With PBEsol, we obtain for orthorhombic TiVSi2 (titanium vanadium silicide) (Pmmm) a DOS within ~0.2 eV of E_F of 0.686 states/eV per atom and an avg. Fermi velocity v_F of 3.688 10⁵ m/s.
With EDIP (force field), we obtain for BC8 Si ((001)-plane biaxial strain: +2%, cell clamped out of plane) a strain energy of 11.88 meV atom⁻¹ and a mean in-plane normal stress in the tension-positive convention of 5.038 GPa.